Nb12IrPt3 [Pmmm] by r2SCAN meta-GGA → volume 17.2 Å³ per atom
KZnBi [P63/mmc] by r²SCAN+rVV10 → permittivity at 633 nm (ε1) 15, permittivity at 633 nm (ε2) 4.3
ScNbPt₂Sn₂ [Pmn2₁] by r2SCAN meta-GGA → mean electron mass 0.78 electron masses
Ti₃AuCN [P3̄m1] by r2SCAN meta-GGA → mean Bader charge (Ti) 1.65 e, mean Bader charge (Au) -1.16 e, mean Bader charge (C) -1.94 e, mean Bader charge (N) -1.87 e
Rb₂MgAt₄ [I4/mmm] by r²SCAN+rVV10 → energy above hull 46 meV/atom, density 5.29 g/cm³, formation energy with spin-orbit coupling -1.111 eV/atom
Sr₂Ni₂Ga₃ [C2/m] by r2SCAN meta-GGA → mean Bader basin volume (Sr) 20.1 Å³, mean Bader basin volume (Ni) 18.4 Å³, mean Bader basin volume (Ga) 21.3 Å³
CoIr₂ [Pnma] by r2SCAN meta-GGA → states at the Fermi level 1.01 per eV per atom
Nb₂RhAu [P4/mmm] by r2SCAN meta-GGA → resistivity times mean free path along worst axis 9.19 ×10⁻¹⁶ Ω m²